AgHg2InS4 (Cm), strontium dopant on an indium site | the study of a defect (r²SCAN+rVV10, against HSE06's band edges) | defect's formation energy in mid-gap, under the growth that favours it: 1.06 eV
Ga2SnO4 (Ama2), O vacancy | the study of a defect (r²SCAN, against HSE06's band edges) | defect's formation energy in mid-gap, under the growth that favours it: 0.81 eV
Pb5Zr4TiO15 (Cm), Li on Pb's site | the study of a defect (r²SCAN, against HSE06's band edges, with one trapped carrier's self-interaction removed) | defect's formation energy in mid-gap, under the growth that favours it: 0.46 eV
monoclinic ZrO2 (P2_1/c), native oxygen interstitial | the study of a defect (r²SCAN, against HSE06's band edges) | defect's formation energy in mid-gap, under the growth that favours it: 2.08 eV | interstitial's formation energy in mid-gap, from its element: 0.98 eV
BeGeSb2 (I-42d), interstitial Na | the study of a defect (r²SCAN+rVV10, against HSE06's band edges) | defect's formation energy in mid-gap, under the growth that favours it: 1.25 eV | interstitial's formation energy in mid-gap, from its element: 0.38 eV
Cd8Te7Se (F-43m), nickel interstitial | the study of a defect (r²SCAN+rVV10, against HSE06's band edges) | defect's formation energy in mid-gap, under the growth that favours it: 1.52 eV | interstitial's formation energy in mid-gap, from its element: 1.52 eV
CuAu-ordered InGaSb2 (P-4m2), palladium dopant on an indium site | the study of a defect (r²SCAN+rVV10, against HSE06's band edges) | defect's formation energy in mid-gap, under the growth that favours it: 1.61 eV
HfTaN3 (Pnma), arsenic dopant on a hafnium site | the study of a defect (r²SCAN, against HSE06's band edges) | defect's formation energy in mid-gap, under the growth that favours it: 4.67 eV | defect's formation energy in mid-gap on its cheapest site, under the growth that favours it: 4.67 eV